At the r²SCAN+rVV10 level, a C atom (in CO; bonded to O, and to 3 Ir of the surface) of the adsorbed product of the step CCTBA → CO* + C11H10Co2O5* (CCTBA dissociates at its Co-C bond) on uncovered (111) face of iridium (coverage = 0.98/nm2) (remark: the product may have lower forms) shows a bond length C-O of 1.19 Å, a bond length C-Ir (to the surface) of 2.09 Å and a height above the adsorbate-free surface's top heavy atom of 1.4 Å.